Simulation summary

Formula & Case & Functional & Remark & d(Si–N) between the attacked and leaving atoms [Å] & r(Si_attacked–S_molecule) [Å] & Separation of the migrating hydrogen from the molecule-derived sulfur [Å] & r(leaving N···transferred H) [Å] \\
\hline
non-crystalline Si$_{2}$N$_{2}$O & reaction Si-N + H2S → Si-SH + H-N of one molecule with one Si-N bond, product end of the path, representative 1.73 Å Si–N bond, Si with 1 O and 3 N, departing N with 3 Si at 108° and 111° to the bond & r²SCAN+rVV10 & a learned potential made the glass; the attacked bond doesn't fully break & 1.95 & 2.22 & 3.22 & 1.04 \\